| compound | system | method | remark | result |
|---|---|---|---|---|
| reaction Ru(CH2CHCHCH2)(PhEt)* + O* → Ru(CH2CHCHCH)(PhEt)* + OH* on Ru(0001) | PhEt: ethylbenzene | harmonic transition-state theory on optB88-vdW//rev-vdW-DF2 | the same calculation in rev-vdW-DF2 missed its lab check on barriers; a bond is so stretched that an adsorbate may be little more than its pieces; the barrier may be far too high, as the path may not begin at the reactant's lowest pose | log10 of the forward rate constant in s⁻¹ (200 °C, per site at unit coverages) -5.4; log10 of the forward rate constant in s⁻¹ (300 °C, per site at unit coverages) -2.4; log10 of the forward rate constant in s⁻¹ (400 °C, per site at unit coverages) -0.3 |
| the reaction Ir(C2H4)2(Cp)* → Ir(C2H4)2* + (Cp)* on Ir(111) precovered with 3.7 NH per nm² | 1.61 nm² cell | harmonic transition-state theory on r2SCAN+rVV10//rev-vdW-DF2 | the same calculation in rev-vdW-DF2 missed its lab check on clean surfaces' barriers; the layer has a lower arrangement that the search missed; the search may have missed a lower arrangement of the layer; a lower path, on which other bonds change too, may exist; the saddle is mainly another motion than the bond's breaking; may be too fast, as any rise to the separated fragments isn't counted | log10 of the forward rate constant in s⁻¹ (200 °C) -3.9; log10 of the forward rate constant in s⁻¹ (300 °C) -1.0; log10 of the forward rate constant in s⁻¹ (400 °C) 1.0; log10 of the reaction probability per collision from the gas (300 °C, if the layer doesn't block it) -9.1 |
| ALD surface step NH$_3$* + O* → NH$_2$* + OH* on Rh(111) with 9.9 nm⁻² of preadsorbed O | A = 1.01 nm² | harmonic transition-state theory on rev-vdW-DF2 | this method missed its lab check on clean surfaces' barriers; the layer rearranges into a higher form than its reference, and a lower one may exist; the search may have missed a lower arrangement of the layer | log10 of the forward rate constant in s⁻¹ (200 °C, per site at unit coverages) -2.4; log10 of the forward rate constant in s⁻¹ (300 °C, per site at unit coverages) 0.3; log10 of the forward rate constant in s⁻¹ (400 °C, per site at unit coverages) 2.2 |
| reaction Mo(CH2CHCH2)Cp(CO)2* + O* → MoCp(CO)2* + CH2CH(CH2)O* on Mo(110) precovered with 4.6 O per nm² | A = 1.75 nm² | harmonic transition-state theory on rev-vdW-DF2 | this method missed its lab check on clean surfaces' barriers; only an estimate, as no saddle converged; may be too fast, as any rise to the separated fragments isn't counted | log10 of the forward rate constant in s⁻¹ (200 °C, per site at unit coverages) -6.7; log10 of the forward rate constant in s⁻¹ (300 °C, per site at unit coverages) -3.1; log10 of the forward rate constant in s⁻¹ (400 °C, per site at unit coverages) -0.6 |
| reaction Al(iPr-amd)(C2H5)2* → Al(C2H5)2* + iPr-amd* on Al/Cu-terminated θ-CuAl2(101) | iPr-amd: N,N'-diisopropylacetamidinate | harmonic transition-state theory on RPBE//rev-vdW-DF2 | the reactant is unbound in this method, so this means little | log10 of the forward rate constant in s⁻¹ (200 °C) 11.4; log10 of the forward rate constant in s⁻¹ (300 °C) 11.7; log10 of the forward rate constant in s⁻¹ (400 °C) 11.9 |
| the reaction Ni(EtCp)* → Ni* + (EtCp)* on Ni/Si-terminated NiSi(010) (axes b < a < c) | - | harmonic transition-state theory on r2SCAN+rVV10//rev-vdW-DF2 | the same calculation in rev-vdW-DF2 missed its lab check on barriers | log10 of the forward rate constant in s⁻¹ (200 °C) 3.3; log10 of the forward rate constant in s⁻¹ (300 °C) 5.0; log10 of the forward rate constant in s⁻¹ (400 °C) 6.2; log10 of the backward rate constant in s⁻¹ (300 °C, per site at unit coverages) 2.7 |
| dissociation of adsorbed CH$_3$CH(CH$_3$)NH$_2$ into CH$_3$CH(CH$_3$)NH* and H* on Al-terminated NiAl(100) | - | harmonic transition-state theory on optB88-vdW//rev-vdW-DF2 | the same calculation in rev-vdW-DF2 missed its lab check on barriers | log10 of the forward rate constant in s⁻¹ (200 °C) 7.0; log10 of the forward rate constant in s⁻¹ (300 °C) 8.1; log10 of the forward rate constant in s⁻¹ (400 °C) 8.9; log10 of the backward rate constant in s⁻¹ (300 °C, per site at unit coverages) -2.4; log10 of the reaction probability per collision from the gas (300 °C) 0.0 |
| cleavage of AlI$_3$* into AlI$_2$* + I* on an Al$_3$Ta(110) slab terminated by Al and pre-covered by 3.6 N(CH$_3$)$_2$ per nm² | A = 1.4 nm² | harmonic transition-state theory on rev-vdW-DF2 | this method missed its lab check on clean surfaces' barriers; the layer rearranges into a higher form than its reference, and a lower one may exist; it may split as it lands; no saddle, and the path may rise further; may be too fast, as any rise to the separated fragments isn't counted | log10 of the forward rate constant in s⁻¹ (200 °C) 2.9; log10 of the forward rate constant in s⁻¹ (300 °C) 4.5; log10 of the forward rate constant in s⁻¹ (400 °C) 5.7 |
| dissociative loss of Cl from Al(N(CH$_3$)$_2$)2Cl* to Al(N(CH$_3$)$_2$)2* + Cl* on Al-terminated ZrAl$_3$(110) of D0₂₃ type | - | harmonic transition-state theory on r2SCAN+rVV10//rev-vdW-DF2 | the same calculation in rev-vdW-DF2 missed its lab check on barriers | log10 of the forward rate constant in s⁻¹ (200 °C) 9.2; log10 of the forward rate constant in s⁻¹ (300 °C) 9.9; log10 of the forward rate constant in s⁻¹ (400 °C) 10.3; log10 of the backward rate constant in s⁻¹ (300 °C, per site at unit coverages) 10.2; log10 of the reaction probability per collision from the gas (300 °C) 0.0 |
| loss of one F atom from adsorbed SiHF$_3$ to the Co/Si-terminated CoSi$_2$(110) surface, leaving SiHF$_2$* and F* | - | harmonic transition-state theory on RPBE//rev-vdW-DF2 | it probably has a faster way to split | log10 of the forward rate constant in s⁻¹ (200 °C) -1.9; log10 of the forward rate constant in s⁻¹ (300 °C) 0.4; log10 of the forward rate constant in s⁻¹ (400 °C) 2.1; log10 of the backward rate constant in s⁻¹ (300 °C, per site at unit coverages) 0.5; log10 of the reaction probability per collision from the gas (300 °C) -15.6 |
| reaction acac* → CH$_3$CCHC(CH$_3$)O* + O* on Al-terminated Ni$_2$Al$_3$(10-11) | acac: acetylacetonate | harmonic transition-state theory on r2SCAN+rVV10//rev-vdW-DF2 | the same calculation in rev-vdW-DF2 missed its lab check on barriers | log10 of the forward rate constant in s⁻¹ (200 °C) 9.7; log10 of the forward rate constant in s⁻¹ (300 °C) 10.1; log10 of the forward rate constant in s⁻¹ (400 °C) 10.5; log10 of the backward rate constant in s⁻¹ (300 °C, per site at unit coverages) -1.8 |
| dissociation step *CH$_2$CN → *CH$_2$ + *CN on the (100) facet of HfN terminated by both Hf and N | - | harmonic transition-state theory on RPBE//rev-vdW-DF2 | - | log10 of the forward rate constant in s⁻¹ (200 °C) -4.1; log10 of the forward rate constant in s⁻¹ (300 °C) -1.2; log10 of the forward rate constant in s⁻¹ (400 °C) 0.9; log10 of the backward rate constant in s⁻¹ (300 °C, per site at unit coverages) 4.4 |